## ferroelectric orthorhombic hafnium(IV) oxide, lanthanum incorporated on the hafnium sublattice next to yttrium incorporated on the hafnium sublattice, charge -1, spin 1/2, about C1 symmetry, nucleus: Y with 7 O at 2.14 to 2.40 Å, part of the defect, 2.23 Å from the atom with the most spin
PBEsol on HSE06 geometries results
remark: this charge is never the stable one; the electron may be partly the host's own
local spin population from Voronoi analysis: -0.003 electrons

## 4H-SiC (P63mc), F on C's site next to Sc on Si's site, 4H polytype, charge -1, spin 1/2, on the hexagonal site of Si and the quasi-cubic site of C, about Cs symmetry, nucleus: F with 1 Si at 1.61 Å and 1 Sc at 2.02 Å, part of the defect, 2.02 Å from the atom with the most spin
r2SCAN on HSE06 geometries results
local spin population from Voronoi analysis: 0.052 electrons

## diamond cubic elemental silicon, gold at a substitutional site next to the lithium interstitial, charge 0, spin 1, about C3v symmetry, nucleus: Si with 4 Si at 2.33 to 2.35 Å, 6.11 Å from the atom with the most spin, mean of 3 alike
HSE results
remark: the ground state is unsure
local spin population from Voronoi analysis: 0.022 electrons
site-projected net spin of s character (PAW sphere): 0.002 electrons
N_p↑ − N_p↓ in the atom's PAW sphere: 0.010 electrons
d-projected spin magnetization within the atom's PAW sphere: 0.001 electrons

## monoclinic ZrO2 (P21/c), W on Zr's site, charge +1, spin 1/2, about C1 symmetry, nucleus: Zr with 7 O at 2.05 to 2.27 Å, 3.44 Å from the atom with the most spin
HSE results
local spin population from Voronoi analysis: 0.007 electrons
site-projected net spin of s character (PAW sphere): 0.003 electrons
N_p↑ − N_p↓ in the atom's PAW sphere: 0.001 electrons
d-projected spin magnetization within the atom's PAW sphere: 0.004 electrons